crystal	symmetry	system	functional	remark	ionization potential (IP) [eV]	experiment
ramsdellite titanium(IV) oxide	-	(100) face, 4.7 Å thick layer	DFT-HSE06	-	9.17	TiO2 (phase not stated): ionisation energy 7.3 eV
MnBiO4	I4_1/amd, tetragonal	(110) face, 5.1 Å thick layer	DFT-HSE06	-	6.83	-
MgBeSe2	Cm, monoclinic	(010) face, 7.7 Å thick layer	r2SCAN+D3(BJ)-ATM	-	6.33	-
InGaAs2	-	(110) film, about 8 Å thick	DFT-r2SCAN	-	5.18	-
ZrS2I2	P-1, triclinic	isolated sheet, 1 ML	HISS	-	7.07	-
CuMnBiSe3	P2_1/m, monoclinic	(001) face, 16.5 Å thick layer	HISS	not the ground state	5.95	-
CdZn3Se2Te2	P3m1, trigonal	(11-20) face, 4.2 Å thick layer	DFT-r2SCAN	-	6.04	-
B4PAs2Sb	R3m, rhombohedral	(11-20) face, 8.5 Å thick layer	DFT-PBEsol	doubtful: the cell isn't fully relaxed	5.05	-
Cd2STe	R3m	(11-20) surface, 8.7 Å film	DFT-r2SCAN	-	5.80	-
WMoSSe3	P2_1/m, monoclinic	isolated sheet, 2 layers thick	optB86b-vdW	-	5.09	-
Nb2Mo2O11	R-3m	sheet, 1 layer	HSE06+D3	-	9.83	-
CdZn4Te5	I-4	(100) surface, 14.6 Å film	HISS+SOC	-	5.92	-
MgCN2	R-3m	(10-10) surface, 5.6 Å film	r2SCAN+rVV10	doubtful: the cells may differ in a second way, such as a distortion that only some of them made, so their differences needn't come from the stated change	5.35	-
Cs2LiFeCl6	Fm-3m, cubic	(110) face, 14.1 Å thick layer	DFT-HSE06	not the ground state	7.67	-
ZrBrCl	-	neutral antisite Cl on the Br sublattice in a sheet, 36 atoms per supercell	SCAN+rVV10	doubtful	4.18	-
rubidium hexabromotellurate(IV)	I4/m, tetragonal	(101) face, 12.4 Å thick layer	DFT-r2SCAN	-	6.29	-
Pt3NiO8	-	neutral O vacancy defect (next to 1 Ni and 2 Pt) in a sheet, 36 atoms per supercell	DFT-PBEsol	-	7.03	-
Rb2NiH4	-	(100) film, about 9 Å thick (on the ordered crystal's own axes)	HLE16	-	4.15	-
Ga2AlPAs2	Imm2, orthorhombic	(010) face, 5.9 Å thick layer	HSE06@PBE	-	5.64	-
Na2PdH6	Fm-3m, cubic	(111) face, 12.5 Å thick layer	HSE12s	-	6.41	-
Ba2AuSb	-	slab model of the (110) surface, ca. 12 Å thick, in the ordered crystal's own setting, outermost Sb sites occupied by As	DFT-HSE06	-	3.03	-
Al2Te5	C2/m	sheet, 2 layers	vdW-DF-C09	-	4.77	-
Mg2Cd3S3Se2	Imm2, orthorhombic	(100) face, 6.2 Å thick layer	DFT-r2SCAN	-	5.83	-
ZrP2O6F2	-	sheet	HISS	-	9.92	-